| Formula | Space group | System | Functional | Remark | Result |
|---|---|---|---|---|---|
| one Rh atom on free-standing single-layer h-BN with one missing B atom, under 2% biaxial tensile strain | - | - | r2SCAN+rVV10 | not checked against measurements; leaving the opening costs more | penetration barrier through the sheet from the landing site 2.09 eV |
| Si | - | gold interstitial, charge 0, spin 1/2, about Td symmetry, nucleus: Si with 4 Si at 2.34 to 2.35 Å, 4.83 Å from the atom with the most spin, mean of 4 alike | DD-PBE0 on HSE06 geometries | this charge is never the stable one; probably depends on the cell's size; the isotropic part lacks core polarization | isotropic part of the ²⁹Si hyperfine tensor -64.8 MHz; b(²⁹Si) (A∥ = a + 2b) -3.58 MHz |
| Mg-substituted polar orthorhombic Hf0.5Zr0.5O2 with Mg on 3.12% of cation sites and 1.56% of the O sites vacant to compensate it | - | clamped to the polar phase's (001) plane at -2% biaxial strain, in its own lowest orientation, one quasi-random Zr16Hf15MgO63 cell | r2SCAN+rVV10 | - | average Bader charge of Mg 1.77 e; average Bader charge of Hf 2.73 e; average Bader charge of Zr 2.69 e; average Bader charge of O -1.36 e |
| a-InGaZnO (In:Ga:Zn = 1:3:2) | - | Zn atom (bonded to 4 O; 3.02 Å from the defect) at an O vacancy (charge +2; the missing O was bonded to 1 In, 1 Ga and 1 Zn; nearest metals In at 2.2 Å, Ga at 2.5 Å, Zn at 2.7 Å, Zn at 3.0 Å and Ga at 3.8 Å) | LAK on r2SCAN geometries | such values missed their lab check; a learned potential made the glass; includes a lasting rearrangement of the glass | ⁶⁷Zn quadrupolar coupling constant C_Q 40.8 MHz |
| the aqueous oxidation of the Ge-Ge bond of GeH(GeH3)F-GeH3 (a cluster model of germanium) by H2O2 | - | 3 further explicit waters, etchant at 1 mol/L, multistep oxidation | PBE0-D3(BJ)/SMD//B3LYP-D4 | this method missed its lab check; in ωB97M-V/SMD it lies below a neighboring minimum, so is no barrier from that side | free energy of activation from the separated reactants to the first transition state at 25 °C (Ge–O bond formation with 2 hydrogen transfers) 64.6 kJ/mol |
| polar o-phase (Pca21) HfO2 (001) film with 6 layers of metal ions and vacuum on both sides | - | polar axis c, with 1 HF taken up on each face per 26 Å² cell, faces named by its polarization as cut | one-shot HSE06 on r2SCAN+rVV10 orbitals and geometries | not checked against measurements; the film left that phase as it relaxed, and what it became depends on the search; rough, as the bare film leaves this phase | E_ads per HF on the clean slab (negative if exothermic) -1.935 eV |
| amorphous-phase Ga2O3 | - | O atom (neighbours Ga at 1.86 Å (which has 4 O), Ga at 1.87 Å (5 O), Ga at 1.93 Å (5 O)), defect-free, quenched sample 4 | r2SCAN meta-GGA | not checked against measurements; a learned potential made the glass | initial-state ΔBE(O 1s) vs. the O mean in the defect-free film 0.10 eV |
| α-cristobalite SiO2(101) with 4.9 single silanols per nm² | - | etch step (*O)2SiF2 + HCl(g) → (*O)SiClF2 + *OH (HCl breaking the Si-O back bond; once the site has reacted with 1 HF), 1.63 nm² cell | HSE06-D3(BJ)//r2SCAN+rVV10 | not checked against measurements | reactant adsorption energy before reaction (negative means binding) -0.50 eV; E(product) − E(separated reactants) 0.22 eV; E_rxn at the lowest-energy site found, separated reactants → product 0.03 eV |
| H2S adsorbate on (2×1)-reconstructed diamond(100) terminated by one H per surface dimer atom | - | coverage 0.99 per nm², intact | rev-vdW-DF2//r2SCAN+rVV10 | not checked against measurements | E_slab+ads − E_slab − E_ads,free -0.14 eV |
| superlattice of alternating rutile TiO2 and ZrO2 layers in the (100) orientation | - | 3 and 3 cation planes in turn, stress-free, space group P2, the ideal rutile cell's axes | r2SCAN+rVV10 | not checked against measurements | cell parameter a 4.724 Å; unit-cell edge length b 4.697 Å; lattice parameter c 3.152 Å; formula-unit volume 34.97 Å3; maximum lattice angle deviation from 90° 0.5 deg |
| a single Si adatom on Cu(111) | - | - | transition-state theory on r2SCAN+rVV10 | this method missed its lab check on barriers; only a scale, as the barrier is under 3 kT | adatom hop rate per path along the easy diffusion direction at 25 °C 3.4e+11 s⁻¹; adatom hop rate per path along the easy diffusion direction at 100 °C 5.5e+11 s⁻¹; adatom hop rate per path along the easy diffusion direction at 250 °C 9.5e+11 s⁻¹; adatom hop rate per path along the easy diffusion direction at 400 °C 1.3e+12 s⁻¹ |
| delta-Ga | No. 166 | r2SCAN structure | r2SCAN + spin-orbit coupling + Boltzmann transport with a constant mean free path | not checked against measurements | transverse Lorentz-force magnetoresistance Δρ/ρ (mean over three axes, B × MFP = 100 T nm) 10 %; transverse Lorentz-force magnetoresistance Δρ/ρ (mean over three axes, B × MFP = 1000 T nm) 140 %; longitudinal orbital MR (three-axis average, field × mean free path = 100 T nm) 5.9 %; longitudinal orbital MR (three-axis average, field × mean free path = 1000 T nm) 58 % |
| low-density amorphous InGaZnO4 (4.75 g/cm³) | - | Zn atom (bonded to 4 O at 1.86 to 2.13 Å), defect-free, quenched sample 5 | r2SCAN with semicore states | such values missed their lab check; a learned potential made the glass | ⁶⁷Zn quadrupolar coupling constant C_Q -41.0 MHz |
| CH4 adsorbed on Ge(100)-(2×1), with one H on each dimer atom | - | coverage 0.78 per nm², intact | r2SCAN+rVV10 | not checked against measurements | E_slab+ads − E_slab − E_ads,free -0.13 eV |
| bare TiN(100) | - | ordered monolayer of the phosphonic acid C12H11O3P (R-PO(OH)2 → RPO3H* + ½ H2, R = biphenyl-4-yl), 3.2 molecules per nm², 2 per cell | rev-vdW-DF2 | - | mean count of surface attachment bonds 2 per molecule; mean molecule–substrate oxygen–titanium bond distance 2.08 Å |
| amorphous In-Ga-Zn oxide (In:Ga:Zn = 3:1:1) | - | O atom (bonded to 3 In and 1 Zn at 2.11 to 2.23 Å), defect-free, quenched sample 4 | HSE06 on r2SCAN geometries | such values missed their lab check; a learned potential made the glass | ¹⁷O quadrupole coupling constant (C_Q) 2.49 MHz |
| aqueous-phase scission of the silicon–oxygen bond in Si(OH)2F-OSi(OH)3 (a molecular model for SiO2) by the OH⁻ ion | - | 1 further explicit water, etchant at 1 mol/L, associative path | ωB97M-V/SMD//B3LYP-D4 | this method missed its lab check; with so few waters the separated reactants lie too high, so the etchant seems too reactive | complexation free energy at 25 °C (reactant complex minus separated reactants) -62.4 kJ/mol; ΔG at 25 °C from the separated reactants to the first transition state (Si–O bond formation with hydrogen transfer) -23.0 kJ/mol; relative Gibbs energy of the intermediate adduct (25 °C, separated reactants taken as zero) -62.2 kJ/mol; ΔG_TS2 relative to the free reactants (Si-O breaking, T = 25 °C) -24.4 kJ/mol; G(product complex) − G(separated reactants) at 25 °C -47.5 kJ/mol |
| scission of the Si–N bond in a corner SiH-NH moiety of the Si4(NH)6 cage, a molecular model of silicon nitride with H substituents at the remaining corners, by aqueous HF2⁻ | - | 3 further explicit waters, etchant at 1 mol/L, associative path | ωB97M-V/SMD//B3LYP-D4 | this method missed its lab check; the change with temperature is unreliable; ωB97M-V's Si-N barriers are far below those from measured etch rates | activation free energy at 80 °C (largest rise from the reactants or any earlier minimum) 43.8 kJ/mol; log10 of the pseudo-first-order Eyring rate constant per bond in s⁻¹ at 80 °C and 1 mol/L etchant 6.4 |
| cleavage of SiHCH3* into CH3* and SiH* on PtSi(011) terminated by Si (axis convention b < a < c) | - | - | harmonic transition-state theory on optB88-vdW//rev-vdW-DF2 | the same calculation in rev-vdW-DF2 missed its lab check on barriers; a stray imaginary mode, so a lower structure may lie near | lg(k_fwd/s⁻¹) at 200 °C 1.4; lg(k_fwd/s⁻¹) at 300 °C 3.4; lg(k_fwd/s⁻¹) at 400 °C 4.8; log₁₀(k_−1/s⁻¹), reverse step, per site with θ = 1 for each reacting adsorbate, T = 300 °C -0.5 |
| adlayer of EtCp on Ni/Si-terminated NiSi(010) (axes b < a < c) | - | 1.73 nm² cell | RPBE//rev-vdW-DF2 | not checked against measurements | ΔEf per adsorbate at 0.6 nm^-2 vs. CH4(g) and H2(g), mean 7.22 eV; ΔEf per adsorbate at 1.2 nm^-2 vs. CH4(g) and H2(g), mean 7.58 eV; ΔEf per adsorbate at 1.7 nm^-2 vs. CH4(g) and H2(g), mean 7.77 eV; ΔEf per adsorbate at 2.3 nm^-2 vs. CH4(g) and H2(g), mean 8.01 eV; ΔEf per adsorbate at 2.9 nm^-2 vs. CH4(g) and H2(g), mean 8.28 eV; ΔEf per adsorbate at 3.5 nm^-2 vs. CH4(g) and H2(g), mean 8.50 eV |
| Ru(0001) slab with H adatoms in threefold fcc sites at full monolayer coverage | - | Hf atom (bonded to 4 N, and to 2 Ru of the surface) of intact adsorbed Hf(NMe2)4, coverage 0.99 per nm² | r2SCAN+rVV10 | partly dissociated, with a bond stretched by over 18%; a bond of the surface opens | d_min(Hf–N) 2.04 Å; d_max(Hf–N) 2.52 Å; shortest adsorbate–surface Hf–Ru distance 3.09 Å; largest Hf(adsorbate)–Ru(surface) bond distance 3.22 Å; height z (z = 0 at the top heavy atom of the adsorbate-free surface) 2.9 Å |
| amorphous Si3N4 surface with 4.3 NH2 nm⁻² and 4.3 NH nm⁻² | - | reaction N-[C4H8O]* + Ru(EtCp)(dmpd) → N-Ru(EtCp)* + [C4H8O]dmpd* (Ru(EtCp)(dmpd) = (2,4-dimethylpentadienyl)(ethylcyclopentadienyl)ruthenium) at a full inhibitor layer of butanal (bound by butanal → C4H8O*; 0.9 per nm²), 1.16 nm² cell | HSE06-D3(BJ)//r2SCAN+rVV10 | not checked against measurements; crowded by its periodic images; from a constrained structure, not a true saddle; its edge-sharing tetrahedra may be unusually reactive; one patch of a glass that a learned potential made; the slab has a lower form | ETS − EIS, with the adsorbed state as initial state (IS) 6.87 eV |
| subsurface interstitial H under the Si-terminated MnP-type RhSi(011) surface | - | axes b < a < c, 1.3 H atoms/nm², most stable site 2.15 to 4.3 Å deep | rev-vdW-DF2 | this method missed its lab check on pure metals | E_abs = E(host + H) − E(host) − ½ E(H2, gas) 0.63 eV; relative energy vs. surface H 0.91 eV |
| a-InGaZnO (In:Ga:Zn = 1:3:6) | - | O atom (bonded to 1 In and 3 Zn; 3.16 Å from the defect) at an O vacancy (charge +2; the missing O was bonded to 1 In, 1 Ga and 1 Zn; nearest metals Ga at 2.3 Å, Zn at 2.4 Å, In at 2.5 Å, Ga at 2.7 Å and Zn at 3.2 Å) | r2SCAN meta-GGA | not checked against measurements; a learned potential made the glass; without the cell's charged background, about 0.2 eV higher per unit of positive charge; with the core hole its sign may differ | initial-state ΔBE(O 1s) vs. the O mean in the defect-free film 0.07 eV; ΔEB(O 1s, initial state) with respect to the same site in the defect-free cell 0.12 eV |
| [TaO(C2H4NO2)(OH)3]- in aqueous media | - | octahedral, singlet, ligand bound by 1 amine N and 1 carboxyl O; ligand, in any protonation state: glycinate | ωB97M-V/SMD//B3LYP-D4 with 12 explicit outer waters | - | total charge on the outer waters from IAO population analysis -0.29 e |
| an isolated pair of neutral Hf and Bi atoms | - | lowest electronic state found, spin-unrestricted | scalar-relativistic r2SCAN | - | net number of unpaired electrons at 2.2 Å 1; net number of unpaired electrons at 2.4 Å 1 |
| SiO2/Si0.75Ge0.25(001) strained to Si | - | Si dangling bond (backed by two Si and one Ge, a model of the Pb1 centre) near the interface, 1.0 Å into the Si0.75Ge0.25 from interface 1, total charge +1, reaction: Si-H + H on an anion → bare Si + H2 | r2SCAN + harmonic transition-state theory | one path at one site in one model; the H2 is bound to the site; the reactants have a lower arrangement; only H's modes are counted; no tunnelling; the same calculation in HSE06 missed its lab check | kH/kD for the forward reaction at 125 °C 2.7; kH/kD for the forward reaction at 400 °C 1.9 |
| dissociative electron ionisation of an isolated ReO2(OH) molecule into ReO(OH)⁺, atomic oxygen and 2 outgoing electrons | - | - | B2GP-PLYP-D3(BJ)//ωB97X-D3(BJ) | not checked against measurements | reaction threshold energy from thermochemistry at 0 K 15.58 eV |
| Ta(NH)F2_ad on N-term. ε-TaN(10-11) | - | - | rev-vdW-DF2 | this method missed its lab check | formation energy referenced to solid Ta and gas-phase HF, NH3 and H2 -5.46 eV |
| substitutional P on the S site in a freestanding puckered SnS monolayer | - | - | HSE06 hybrid DFT | such values missed their lab check | E(0/+1) - E_VBM 0.73 eV; E_CBM - E(0/+1) 1.50 eV; (+1/0) transition level referenced to vacuum -4.48 eV; E(-1/0) - E_VBM 0.74 eV; E_CBM - E(-1/0) 1.49 eV; (0/-1) transition level referenced to vacuum -4.47 eV |
| gaseous SiMe3(nBu) | - | name: butyltrimethylsilane | ωB97X-D3(BJ) | - | Hirshfeld partial charge on silicon 0.38 e; Hirshfeld charge on each CH3 ligand -0.10 e; Hirshfeld charge on the butyl ligand -0.09 e |
| wurtzite AlN doped with 33.3% Gd on the cation sites | - | (0001) film at -3% biaxial strain, one quasi-random Al32Gd16N48 cell | r2SCAN+rVV10 | this method missed its lab check | εxx^∞ (x ⊥ c) 5.49; ion-clamped dielectric constant parallel to c 5.53 |